Computed values

Lu7SbSe7 (F-43m) by r²SCAN -> E_p,mid/E_p,max of the three principal plasma energies 1, total solar absorptance of a smooth, flat surface 57 %, T_vis (daylight, 200 nm thick film) 4 %, −Re(ε)/Im(ε) at a wavelength of 555 nm 0.00, reflectivity R(λ = 555 nm) 13 %, difference in %R between polarizations (λ = 555 nm) 0 points
zinc indium selenide (ZnInSe2) (P3m1) by r²SCAN -> ΔH_f -0.70 eV per atom
SrAlGeO3(BO3) (R-3) by r²SCAN -> volume 11.4 Å³ per atom
Ta2GeTe (P-6m2) by r²SCAN+rVV10 -> calculated VBM–CBM gap 0.00 eV
BaMgZn4 intermetallic (P6/mmm), (10-12) face by r²SCAN -> E_surf 0.78 J/m²
titanium tungsten rhenium silicide (Ti3W2ReSi12) (C222) by r²SCAN -> density ρ 7.09 g/cc, energy relative to competing phases 22 meV per atom, energy of cohesion 5.62 eV per atom, N(E_F) 0.49 per eV per atom
Ta3Al intermetallic (Pm-3n) by r²SCAN -> magnetic moment 0.00 μ_B/atom
radium tin oxide (RaSnO3) (Pm-3m), temperature: 300 by HSE06 -> highest principal lattice thermal conductivity at 300 K from the Peierls–Boltzmann equation with the HSE06 hybrid functional 9.44 W/m·K, direction-averaged LTC in the isotopically pure limit at 300 K (phonon BTE at the HSE06 level) 9.55 W/m·K, four-phonon scattering fraction for heat-carrying phonons at 300 K (BTE, HSE06) 6.0 %, cutoff MFP giving half of the total lattice thermal conductivity at 300 K by the BTE with the HSE06 hybrid functional 39.9 nm, κ_lat (a axis, 300 K, HSE06 BTE) 9.44 W/m·K, HSE06 phonon thermal conductivity in the b direction at 300 K from Boltzmann transport theory 9.44 W/m·K
Y2ScCS2 (P63/mmc) by GGA-PBEsol -> ΔH_f -1.56 eV per atom
CoCr(BO3)2 (R-3) by r²SCAN+U -> density ρ 4.57 g/cc, energy relative to competing phases 30 meV per atom
Cs3MnH5 (I4/mcm) by r²SCAN -> volume 24.2 Å³ per atom
titanium cobalt copper antimonide (Ti3Co2Cu2Sb4) (R-3m), (0001) face by r²SCAN -> E_vac − E_F 3.66 eV
Al5Rh(BO3)6 (P-3), temperature: 300 by Boltzmann equation in the hybrid HSE06 -> Tr(κ_ph)/3 at 300 K at the HSE06 level 28.0 W/m·K, lattice thermal conductivity along the least conductive direction at 300 K (BTE, HSE06) 22.05 W/m·K, ratio of largest to smallest principal lattice thermal conductivity at 300 K from the phonon Boltzmann equation at the HSE06 level 1.41, phonon ⟨Γ/ω⟩ at 300 K (HSE06, BTE) 0.57 %
Al2Zr2GeO6(BO3)2 (C2) by r²SCAN -> volume 9.7 Å³ per atom
NaSrHgBi intermetallic (P42/mmc), temperature: 300, bands: hse06, carriers: holes, doping: 19 by perturbation theory (r²SCAN) -> AMSET input high-frequency relative permittivity 22.5
Pd3H2Se (I4/mmm) by a learned potential, on a structure that the potential relaxed and DFT didn't -> volume of the MLFF-optimized structure without DFT optimization 11.98 Å³ per atom, MLIP formation energy (MLIP-relaxed structure, no DFT relaxation) -0.094 eV per atom, MLP-predicted formation energy with respect to competing phases for a structure relaxed by the MLP only, without DFT 91 meV per atom